Calculated properties

Compound; Space group; Case; Theory; Result
(11-20)-oriented CuPt-ordered Ga₂PAs surface; -; 8.0 Å slab; PBEsol; VBM depth below vacuum 5.09 eV
(11-20)-oriented trigonal Cd1 Hg1 S1 Se1 surface; #156; 8.4 Å slab; PBE; calculated E_gap 1.32 eV